compound & system & theory & remark & ⁶⁷Zn quadrupolar coupling constant C_Q [MHz] & quadrupolar asymmetry \\
\hline
amorphous InGaZnO4 & Zn atom (bonded to 4 O; 3.74 Å from the defect) at an O vacancy holding two H (charge +2; as one H on metal and a hydroxyl; the missing O was bonded to 2 Ga and 1 Zn; nearest metals Ga at 2.0 Å, Zn at 2.1 Å, Ga at 2.5 Å, Ga at 3.1 Å and In at 3.4 Å) & r2SCAN meta-GGA & such values missed their lab check; a learned potential made the glass & -23.9 & 0.82 \\